When Nb₃Zr₃VBi₂ (#189) is calculated with r2SCAN+SOC, the cell volume per atom is 21 A^3/atom.